First-principles data

Compound, Case, Functional, Remark, Quadrupole coupling constant C_Q of ¹¹⁵In [MHz]
non-crystalline In–Ga–Zn oxide with [In]:[Ga]:[Zn] = 3:1:1, "In atom (bonded to 5 O; 3.64 Å from the defect) at an O vacancy with one H 3.6 Å away (charge -1; as H on metal; the missing O was bonded to 2 In and 1 Zn; the metals nearest to the vacant site are In at 1.6 Å, In at 2.1 Å, In at 2.2 Å, Zn at 2.6 Å and Zn at 3.1 Å)", LAK on r2SCAN geometries, "such values missed their lab check, which had only other elements; a learned potential made the glass; it may ionize in a larger cell; metals trap two of the electrons, and in HSE06 such forms are almost never as stable as charge +1", 183